Simulation summary

Q³ α-cristobalite SiO₂(101) surface (4.9 SiOH nm⁻²), band of the bend of OH bonded to Si (2 modes per cell) at the reacting site after the step O-MoCl4* + SiH4 → O-MoHCl3* + SiH3Cl (earlier: MoCl5 binds at O-H and loses Cl as HCl), 1.6 nm² cell / r2SCAN+rVV10 (remark: such values missed their lab check in r2SCAN+rVV10; noisy force constants; the product may have lower forms) / intensity-weighted band centre (harmonic): 868 cm⁻¹